Computed values

| Compound | Symmetry | System | Functional | Remark | Result |
|---|---|---|---|---|---|
| monoclinic hafnium dioxide | - | W substituting for Hf (W_Hf), spin state with total moment 0 μB for defect charge +2 and 1 μB for defect charge +1 | HISS | such barriers missed their lab check, and real ones can be far lower | electron capture barrier E_b (classical, CCD, initial charge state q = +2) 1.43 eV; ΔE_b for e⁻ capture (Marcus), initial charge state +2 1.51 eV |
| beta-gallia | - | vacancy–H defect pair (Vac_O–H_i), O sublattice position coordinated by 4 Ga atoms, mean separation 2.01 Å, total spin magnetization 0 μB (charge state +3), 1 μB (charge state +2), metastable state of the +2 defect | r²SCAN | one charge is never the lowest (negative U); the pair isn't bound at some charges; the host also self-traps holes; such barriers missed their lab check, and real ones can be far lower | classical hole capture barrier at charge +2 from the configuration coordinate diagram 1.46 eV |
| IGZO | P2/m, No. 10 | N substituting for O (N_O), ordered cations, at the O site with nearest neighbours 2 Ga + 2 Zn (d_avg = 1.99 Å), spin moment 2 μB in the +3 charge state and 1 μB in the +2 charge state | HISS | one charge is never the lowest (negative U); the spin is unsure; an unsure charge correction; such barriers missed their lab check, and real ones can be far lower | electron capture barrier E_b (classical, CCD, initial charge state q = +3) 0.07 eV; ΔE_b for e⁻ capture (Marcus), initial charge state +3 0.10 eV; classical hole capture barrier at charge +2 from the configuration coordinate diagram 0.00 eV; Marcus barrier for hole capture in charge state +2 0.00 eV |
| beta-silicon nitride | - | Rh substituting for Si (Rh_Si), M_tot = 1 μ_B at q = -2, M_tot = 0 μ_B at q = -3, metastable state at q = -2 | r²SCAN | one charge is never the lowest (negative U); the spin is unsure; a lower electronic state was found; the carrier changes its orbital on the way; one vibration describes it poorly; such barriers missed their lab check, and real ones can be far lower | electron capture barrier E_b (classical, CCD, initial charge state q = -2) 0.01 eV; ΔE_b for e⁻ capture (Marcus), initial charge state -2 0.02 eV; Marcus barrier for hole capture in charge state -3 0.94 eV |
| zinc-blende SiGe | F-43m | Pt on Si's site, an ordered alloy, net spin 1 μB at charge -1 and 0 μB at charge -2 | HSE06 | the same atoms are lower as another defect; the spin is unsure; such barriers missed their lab check, and real ones can be far lower | electron capture barrier E_b (classical, CCD, initial charge state q = -1) 0.03 eV; ΔE_b for e⁻ capture (Marcus), initial charge state -1 0.03 eV; Marcus barrier for hole capture in charge state -2 1.55 eV |
| 4H-silicon carbide | - | Ta interstitial (Ta_i), spin state with total moment 1 μB for defect charge 0 and 0 μB for defect charge -1 | r²SCAN | such barriers missed their lab check, and real ones can be far lower | electron capture barrier E_b (classical, CCD, initial charge state q = 0) 0.00 eV; ΔE_b for e⁻ capture (Marcus), initial charge state 0 0.01 eV |
| zinc-blende indium(III) phosphide | F-43m, No. 216 | Ga substituting for P (Ga_P), spin state with total moment 2 μB for defect charge 0 and 1 μB for defect charge -1 | HSE06 | the spin is unsure; the carrier changes its orbital on the way; from an extrapolated curve; such barriers missed their lab check, and real ones can be far lower | electron capture barrier E_b (classical, CCD, initial charge state q = 0) 0.06 eV; classical hole capture barrier at charge -1 from the configuration coordinate diagram 0.38 eV |
| bixbyite In2O3 | Ia-3 | interstitial O, net spin 0 μB at charge +2 and 1 μB at charge +1, in a metastable form at charge +2 | HSE06 | one vibration describes it poorly; such barriers missed their lab check, and real ones can be far lower | electron capture barrier E_b (classical, CCD, initial charge state q = +2) 0.43 eV |
| diamond-cubic germanium | Fd-3m, No. 227 | Rh at a substitutional site (Rh_Ge), spin state with total moment 0 μB for defect charge +1 and 1 μB for defect charge 0 | r²SCAN | from an extrapolated curve; such barriers missed their lab check, and real ones can be far lower | electron capture barrier E_b (classical, CCD, initial charge state q = +1) 1.17 eV |
| α-quartz silicon dioxide | - | Cd substituting for Si (Cd_Si), M_tot = 4 μ_B at q = +2, M_tot = 3 μ_B at q = +1, metastable state at q = +1 | HSE06 | the same atoms are lower as another defect; the spin is unsure; the carrier changes its orbital on the way; such barriers missed their lab check, and real ones can be far lower | classical hole capture barrier at charge +1 from the configuration coordinate diagram 0.22 eV |
| corundum (aluminium oxide) | - | Br substituting for O (Br_O), spin state with total moment 0 μB for defect charge +5 and 1 μB for defect charge +4 | DD-r²SCAN | it has rearranged away from the named sites; one charge is never the lowest (negative U); an unsure charge correction; such barriers missed their lab check, and real ones can be far lower | classical hole capture barrier at charge +4 from the configuration coordinate diagram 0.03 eV; Marcus barrier for hole capture in charge state +4 0.02 eV |
| wurtzite gallium(III) nitride | P63mc, No. 186 | Rh interstitial (Rh_i), spin state with total moment 1 μB for defect charge +2 and 2 μB for defect charge +1 | HSE06 | from an extrapolated curve; such barriers missed their lab check, and real ones can be far lower | electron capture barrier E_b (classical, CCD, initial charge state q = +2) 0.25 eV; classical hole capture barrier at charge +1 from the configuration coordinate diagram 0.18 eV |
| HfSiO4 | I41/amd | vacancy of Si, net spin 2 μB at charge 0 and 1 μB at charge -1 | HSE06 | the same atoms are lower as another defect; such barriers missed their lab check, and real ones can be far lower | electron capture barrier E_b (classical, CCD, initial charge state q = 0) 2.10 eV; ΔE_b for e⁻ capture (Marcus), initial charge state 0 2.10 eV; Marcus barrier for hole capture in charge state -1 0.12 eV |
| monoclinic ZrO2 | P21/c | vacancy of Zr, net spin 0 μB at charge -2 and 1 μB at charge -3, in a metastable form at charge -2 | DD-r²SCAN | one charge is never the lowest (negative U); a lower electronic state was found; one vibration describes it poorly; the carrier changes its orbital on the way; the host also self-traps holes; such barriers missed their lab check, and real ones can be far lower | classical hole capture barrier at charge -3 from the configuration coordinate diagram 0.12 eV; Marcus barrier for hole capture in charge state -3 0.15 eV |
| c-silicon | - | Re interstitial (Re_i), spin state with total moment 0 μB for defect charge +1 and 1 μB for defect charge 0 | DD-r²SCAN | from an extrapolated curve; such barriers missed their lab check, and real ones can be far lower | electron capture barrier E_b (classical, CCD, initial charge state q = +1) 2.41 eV |